InAl7N8 (Cm), As on N's site, an ordered alloy, on the 2a site with 4 Al neighbours at a mean 1.94 Å by DD-RSH-CAM => distance from the As atom to its nearest neighbour, N (charge +6) 1.82 Å, displacement of the As atom from the lattice site (charge +6) 1.46 Å, distance from the As atom to its nearest neighbour, N (charge +2) 1.99 Å, displacement of the As atom from the lattice site (charge +2) 0.33 Å, distance from the As atom to its nearest neighbour, Al (charge +1) 2.32 Å, displacement of the As atom from the lattice site (charge +1) 0.08 Å